DFT results

Crystal, Space group, Case, Theory, Remark, Result, measured
Li₂Ni₂TiO₅, C2, -, "derived from harmonic phonons (r2SCAN+U, with PBEsol+U's Born charges)", -, harmonic CV per unit volume at 298 K from r2SCAN with a Hubbard U correction 3.59 MJ/(m³·K), -
BaN, C2/m, -, r2SCAN meta-GGA, the magnetic order is undecided, max. atomic moment 0.09 μB; magnetization 0.05 T; abs(P(EF)) 20 %; energy of the lowest non-ferromagnetic order relative to the ferromagnetic state 1 meV per magnetic atom, -
Al(SeH)Se, Pm, -, HSE06 with spin-orbit coupling, -, "Rashba parameter at the valence band maximum (HSE06) 0.50 eV Å; overall single-axis fraction of the CBM spin texture (HSE06) 96 %; HSE06 lowest direct band gap minus fundamental band gap, both including spin–orbit coupling 0.17 eV; overall single-axis fraction of the VBM spin texture (HSE06) 95 %; valence-band-edge valley splitting calculated with HSE06 0.000 meV", -
V₂AlC MAX phase, -, -, DFT (PBEsol), -, "e-ph-limited resistivity at 300 K, minimised over current direction 12.26 μΩ cm; electrical resistivity anisotropy ratio (max/min) 3.99; resistivity due to phonon scattering at 77 K, calculated with Ziman's formula 0.89 μΩ cm; temperature coefficient of resistivity (TCR) due to electron-phonon scattering at 300 K 0.46 % per K; τ_Drude(300 K) 18.8 fs; plasma frequency (PBEsol) 3.99 eV", -
Li₂BeSbH, P3m1, -, HSE06 hybrid DFT, -, theoretical band gap 0.37 eV, -
CrGe2, I4/mmm, -, r2SCAN meta-GGA, -, E_form 0.21 eV atom⁻¹, -
YBiTe, P4/nmm, -, DFT (PBE), -, average volume per atom 30.2 Å³ per atom, -
LaPt, Fm-3m, -, r2SCAN+rVV10, -, E_form -1.19 eV atom⁻¹, "LaPt (Cmcm): formation enthalpy -199 kJ/mol, or -1.03 eV/atom (298 K, high temperature calorimetry)"
AgAuF₄, P4/mbm, -, r2SCAN meta-GGA, -, clamped-ion permittivity ε∞ computed with the r2SCAN functional 4.26, -
Mg₂Ni₃P, R3̄m, -, r2SCAN meta-GGA, -, average volume per atom 12.6 Å³ per atom, -
hexagonal CsMgCl₃, -, -, r2SCAN meta-GGA, -, average volume per atom 28.5 Å³ per atom, -
GeSb, Fm3̄m, "wavelength: 532, thickness: 10", DFT (PBEsol), -, b* component in CIE L*a*b* color space 0.00; chroma √(a*² + b*²) 0.00; integrated solar absorptance A_sol of an optically flat surface 7 %; visible light transmission (VLT) at 10 nm film thickness 16 %; spectral width of the hyperbolic region 0.00 eV; reflectance difference between polarizations at 532 nm 0 points, -